Calculated properties

| compound | case | theory | remark | stable charge q (EF at the ML WS2 VBM) [e] | stable charge state with the Fermi level at the conduction band minimum of monolayer WS2 [e] |
|---|---|---|---|---|---|
| an S vacancy near the interface of amorphous HfO2 on monolayer WS2 | 1.5 Å into the monolayer WS2 from interface 1 | TASK | one site in one model; shallow levels aren't counted | 0.00 | -1 |